Calculations on the Ga-F pair (Ga_Zr–F_i) in baddeleyite (zirconia) (charge -1, spin 1/2, about C1 symmetry, nucleus: Zr with 7 O at 2.09 to 2.29 Å and 1 F at 2.15 Å, 2.22 Å from the atom with the most spin) with DD-PBE0 on HSE06 geometries (remark: this charge is never the stable one; the isotropic part is numerically unsure by about 3 MHz; the isotropic part lacks core polarization) yield a ⁹¹Zr Fermi contact term A_iso of 12.0 MHz.
With DD-PBE0 on HSE06 geometries, we obtain for the Au-In pair (Au_Si–In_Si) in diamond cubic silicon (charge +1, spin 1/2, about Cs symmetry, nucleus: Si with 4 Si at 2.33 to 2.36 Å, 6.19 Å from the atom with the most spin, mean of 2 alike) a N↑ − N↓ in the atom's Voronoi cell of 0.025 electrons.
With r2SCAN ΔSCF on r2SCAN+rVV10 geometries, we obtain for a C atom (in C9H21HfO3; bonded to H, O and 2 C; one of 3 alike) of the adsorbed product of the step O-H* + Hf(OiPr)4 → O-Hf(OiPr)3* + iPrOH on low-cristobalite SiO2 (101) facet terminated by single silanols at 4.9/nm² (surface coverage 0.61 nm⁻²) (remark: not checked against measurements; the product may have lower forms) a core-level C 1s binding-energy shift (relative to C bonded to H, O and 2 C in gaseous Hf(OiPr)4) of 0.09 eV.
With RPBE ΔSCF on r2SCAN+rVV10 geometries, we obtain for a C atom (bonded to H and 2 C, and to Mo of the surface; one of 2 alike) of intact adsorbed CoCp2 on pristine molybdenum (110) substrate (surface coverage 0.89 nm⁻²) (remark: its lab check passed, but had no case like this; partly dissociated, with a bond stretched by over 18%) a BE(C 1s) relative to the Fermi edge with single-line experimental calibration of 283.71 eV.